{"formula": "bare β-Si3N4(0001)", "case": "band of the rock of CH3 bonded to C (mixed with the rock of CH3 bonded to N; rock of CH2 bonded to C and N; the 2nd highest in wavenumber of 3 such; 3 modes per cell) at the reacting site after the step Hf(NEtMe)4 → Hf(NEtMe)3* + NEtMe*, 1.5 nm² cell", "xc": "GGA-PBEsol", "remark": "such values missed their lab check in r2SCAN+rVV10; the product may have lower forms", "harmonic vibrational frequency (intensity-weighted average) [1/cm]": 1074}
{"formula": "zinc-blende GaAs", "sg": "F-43m", "case": "Si on As's site next to a vacancy of As, charge +2, Cs symmetry, local vibrational mode: the 2nd highest of 3", "xc": "HSE06 at r2SCAN's lattice", "harmonic vibrational frequency (64-site supercell, single k-point) [1/cm]": 408}